{"formula": "ZnBa2N2", "sg": "I4/mmm, tetragonal", "xc": "r²SCAN+rVV10", "ρ [g/cc]": 5.52, "E_hull (compound itself excluded from the hull) [meV atom⁻¹]": -68, "atomisation energy per atom [eV per atom]": 3.81}
{"formula": "GaSrH5", "sg": "R32, rhombohedral", "xc": "r2SCAN meta-GGA", "ρ [g/cc]": 3.51, "atomisation energy per atom [eV per atom]": 2.61}
{"formula": "Ag2Ba3Ge2Te", "sg": "R-3m, rhombohedral", "xc": "r2SCAN meta-GGA", "volume [A^3/atom]": 32.2}
{"formula": "Pt3Sn2Se6", "sg": "P3m1", "xc": "HSE06 hybrid DFT", "computed energy gap [eV]": 0.97}
{"formula": "In2RhZr3Hf3", "sg": "P-62m, hexagonal", "xc": "r²SCAN with the coupling to phonons", "γ (r2SCAN) [mJ/(mol K²)]": 44.65}
{"formula": "Janus SnSeS", "xc": "r²SCAN+rVV10", "remark": "without LO-TO splitting", "top zone-centre optical mode [cm⁻¹]": 318}
{"formula": "CaNaAs", "sg": "P4/nmm, tetragonal", "xc": "rev-vdW-DF2", "computed energy gap [eV]": 0.92}
{"formula": "KIO3", "sg": "R3", "xc": "r2SCAN meta-GGA", "formation energy from the elements [eV per atom]": -0.99, "experiment": "KIO3 (P1): formation enthalpy -126.1 kcal/mol"}
{"formula": "lead molybdenum oxide", "sg": "I41/amd, tetragonal", "xc": "r²SCAN+rVV10", "formation energy from the elements [eV per atom]": -1.94, "experiment": "PbMoO4 (wulfenite, I41/a): formation enthalpy -1051.9 kJ/mol (298.15 K)"}
{"formula": "Y8B9F8", "sg": "Amm2, orthorhombic", "xc": "r²SCAN+rVV10", "ρ [g/cc]": 4.81, "E_hull (compound itself excluded from the hull) [meV atom⁻¹]": 42, "atomisation energy per atom [eV per atom]": 6.19, "density of states at the Fermi energy [per eV per atom]": 0.21}
{"formula": "InLuCsAsTe2", "sg": "Cmcm, orthorhombic", "xc": "r²SCAN+rVV10 with independent particles and r²SCAN+rVV10's gap", "IPA optical dielectric constant": 7.89, "spread in the absorption edge across light polarizations [eV]": 0.62}
{"formula": "ThGeO4", "sg": "Ama2", "case": "no spin", "xc": "r2SCAN meta-GGA", "ρ [g/cc]": 7.34, "atomisation energy per atom [eV per atom]": 6.47, "experiment": "ThGeO4 (scheelite (α), I41/a): density 8.05 g/cm³ (X-ray density)"}
{"formula": "VNaSb2", "sg": "P-6m2, hexagonal", "xc": "the learned potential PET-OMATPES, at its own relaxed structure and not DFT's", "MLIP-relaxed volume [A^3/atom]": 24.02, "MLFF-predicted E_form after MLFF relaxation [eV per atom]": -0.293, "ML-potential decomposition energy (negative if stable, all structures relaxed with the same potential) [meV atom⁻¹]": 41}
{"formula": "tetragonal Ni2BaP4", "xc": "DFT (PBEsol)", "volume [A^3/atom]": 17.2}
{"formula": "SrMgRhH6", "sg": "F-43m", "xc": "r2SCAN meta-GGA", "volume [A^3/atom]": 10.2}
{"formula": "HgPd", "sg": "P4/nmm, tetragonal", "xc": "r2SCAN meta-GGA", "ρ [g/cc]": 13.94, "E_hull (compound itself excluded from the hull) [meV atom⁻¹]": 121, "atomisation energy per atom [eV per atom]": 2.38, "density of states at the Fermi energy [per eV per atom]": 0.35, "experiment": "HgPd (potarite, P4/mmm): density 14.88 g/cm³"}
{"formula": "yttrium oxide bromide", "sg": "R-3m, rhombohedral", "xc": "r2SCAN meta-GGA", "conduction-band density of states effective mass [m0]": 3.70, "electron effective mass in the lightest direction [m0]": 0.83, "vertical energy gap from the conduction band edge to the next band up [eV]": 1.50, "m*_DOS,h [m0]": 4.16, "minimum eigenvalue of the hole effective-mass tensor [m0]": 1.54, "hole effective mass in the heaviest direction [m0]": 6.90}
{"formula": "YLiS2", "sg": "R-3m, rhombohedral", "xc": "r2SCAN meta-GGA", "formation energy from the elements [eV per atom]": -2.12}
{"formula": "RhPo3", "sg": "Pnma, orthorhombic", "xc": "r²SCAN+D4", "net magnetization [μ_B/atom]": 0.00}
{"formula": "AuNbTi2", "sg": "P42/mmc, tetragonal", "xc": "r²SCAN+rVV10", "formation energy from the elements [eV per atom]": -0.32}
{"formula": "Hf5Ga2N3", "sg": "R-3m, rhombohedral", "xc": "r2SCAN meta-GGA", "formation energy from the elements [eV per atom]": -1.34}
{"formula": "nitrate of soda", "sg": "Cc, monoclinic", "xc": "r²SCAN, of the electrons alone", "optical index n": 1.459, "linear birefringence": 0.179, "experiment": "NaNO3 (R-3c): size of the birefringence 0.25 (single crystal, green light, optically negative); NaNO3 (nitratine, R-3c): refractive index 1.5 (at 589 nm, mean refractive index)"}
{"formula": "cadmium(II) telluride", "sg": "P6422, hexagonal", "xc": "r²SCAN+rVV10", "total (electronic + ionic) dielectric constant": 17.7, "experiment": "CdTe (zincblende, F-43m): static permittivity 10.4"}
{"formula": "cubic rubidium calcium tribromide", "xc": "HSE06 hybrid DFT", "computed energy gap [eV]": 5.32}